Computed values

| crystal | symmetry | functional | cell volume per atom [Å^3/atom] |
|---|---|---|---|
| IrSiS | P2₁/c | r2SCAN meta-GGA | 15.9 |